Calculated properties

| compound | system | functional | remark | log10(k_Eyring/s⁻¹) per bond at 80 °C with 1 mol/L etchant |
|---|---|---|---|---|
| Ge-Sn bond oxidation in an aqueous medium with H2O2 as the oxidizing agent (GeSn represented by a GeH3-SnH3 cluster) | 3 additional explicit water molecules, 1 M etchant, single-step oxidation | r2SCAN-D4/SMD//B3LYP-D4 | this method missed its lab check; the change with temperature is unreliable | -6.2 |